First-principles data

- ordered Cd0.5Zn0.5SnSb2 (Pc, #7): r2SCAN+rVV10 formation energy from the elements -0.1 eV per atom
- CsBiO (P-3m1, #164): optB86b-vdW formation energy from the elements -1.0 eV per atom
- ZnMoN2 (R3m, #160): r2SCAN meta-GGA formation energy from the elements -0.4 eV per atom
- Ba6Ni3Sc2IrO18 (R-3m): r2SCAN+U formation energy from the elements -2.4 eV per atom
- K3TiTe3 (Cmce, #64): r2SCAN+rVV10 formation energy from the elements -1.1 eV per atom
- CuV8O20 (Amm2, #38): r2SCAN meta-GGA formation energy from the elements -2.4 eV per atom
- Cs2Ag3HfF12 (C2, #5): r2SCAN meta-GGA formation energy from the elements -2.5 eV per atom
- AlTaWO7 (C2, #5), no spin: r2SCAN+rVV10 formation energy from the elements -2.8 eV per atom
- Ba3MgO4 (P4/nmm, #129): r2SCAN+rVV10 formation energy from the elements -2.9 eV per atom
- ScMgNi5 (R3, #146): r2SCAN meta-GGA formation energy from the elements -0.3 eV per atom
- ZrRu2O6 (P42/mnm, #136): r2SCAN meta-GGA formation energy from the elements -2.0 eV per atom
- tantalum(III) nitride (TaN) (P-6, #174): r2SCAN meta-GGA formation energy from the elements -1.3 eV per atom; vs lab value: TaN (phase not stated): formation enthalpy = -58.2 kcal/mol (298 K)
- ScRuMoO6 (P42nm, #102): r2SCAN meta-GGA formation energy from the elements -2.3 eV per atom
- Y3N (P-3m1, #164): r2SCAN meta-GGA formation energy from the elements -1.0 eV per atom
- hcp iron(I) hydride: r2SCAN meta-GGA formation energy from the elements 0.1 eV per atom
- LaCo2As3 (Pbcm, #57): r2SCAN+rVV10 formation energy from the elements -0.7 eV per atom
- TiTa3N6 (R3, #146): r2SCAN meta-GGA formation energy from the elements -1.3 eV per atom
- Cr4Sb2P3 (C2/m, #12): r2SCAN+rVV10 formation energy from the elements -0.3 eV per atom
- BiRuO4 (C2/c, #15): r2SCAN meta-GGA formation energy from the elements -1.2 eV per atom
- V2WO7 (P-1): r2SCAN+U+rVV10 formation energy from the elements -2.3 eV per atom
- Sr2AlSbO5 (I4/mmm): r2SCAN meta-GGA formation energy from the elements -2.6 eV per atom
- TcAg2Zn (Fm-3m, #225): r2SCAN meta-GGA formation energy from the elements 0.5 eV per atom
- YAgTa2Te6 (P-1, #2): r2SCAN+rVV10 formation energy from the elements -0.6 eV per atom
- La3RuPb (Cmcm, #63): r2SCAN meta-GGA formation energy from the elements -0.5 eV per atom